Computed values

## Ag2BiF5 [Pnma]
DFT-r2SCAN results
zz component of the Ag electric-field-gradient tensor in its principal axis system: 4.72 ×10²¹ V/m²
quadrupole asymmetry parameter for silver: 0.39
zz component of the Bi electric-field-gradient tensor in its principal axis system: -17.5 ×10²¹ V/m²
quadrupole asymmetry parameter for bismuth: 0.45
modulus of the bismuth nuclear quadrupole coupling e²Qq/h: 179 MHz
highest pure quadrupole resonance frequency of bismuth: 29.3 MHz